a-InGaZnO4 at a low density of 5.53 g/cm³, O atom (of those within 4 Å) whose 1s level changes most at an O vacancy (charge +2) by LAK with a full core hole on r²SCAN geometries (remark: such values missed their lab check; a learned potential made the glass; some sites include a lasting rearrangement of the glass) => centroid of the O K-edge absorption (over 528 to 548 eV, with 1 eV broadening, calibrated to ZnO's measured peak, highest of 16 sites) 539.09 eV, scatter (1σ) of the centroid of the O K-edge absorption (over 16 sites) 0.32 eV, shift of the onset of the O K-edge absorption (relative to the same atom without the defect, mean over 16 sites) -0.10 eV, shift of the onset of the O K-edge absorption (relative to the same atom without the defect, lowest of 16 sites) -1.27 eV, shift of the onset of the O K-edge absorption (relative to the same atom without the defect, highest of 16 sites) 0.67 eV, scatter (1σ) of the shift of the onset of the O K-edge absorption (over 16 sites) 0.58 eV
amorphous SiO2 with 4.1 OH/nm², tricarbonyl(trimethylenemethane)ruthenium adsorbed on a full inhibitor layer of trimethoxy(phenyl)silane (bound by SiPh(OMe)3 + H* → SiC8H11O2* + CH4O; 2.1 per nm²), 1.45 nm² cell, gas at 10 Pa by transition-state theory on rev-vdW-DF2//r²SCAN+rVV10 (remark: not checked against measurements; one patch of a glass that a learned potential made; the slab has a lower form; with estimated vibrations) => log10 of the equilibrium fractional coverage by the intact molecule, ignoring reactions (250 °C) -8.9